Computed values

We ran r2SCAN on an O atom (bonded to 2 In and 2 Zn; 2.82 Å from the defect) at interstitial H (charge -1; as a hydroxyl; nearest metals Ga at 2.4 Å, Zn at 2.5 Å, Zn at 2.5 Å, In at 2.5 Å and Zn at 2.6 Å) in amorphous In-Ga-Zn oxide (In:Ga:Zn = 2:1:3) (remark: such values missed their lab check; a learned potential made the glass; it may ionize in a larger cell; metals trap two of the electrons, and in HSE06 such forms are almost never as stable as charge +1; includes a lasting rearrangement of the glass) and found that its electric quadrupole coupling constant C_Q of the O-17 nucleus is 2.76 MHz and its asymmetry parameter of the nuclear quadrupole interaction is 0.34.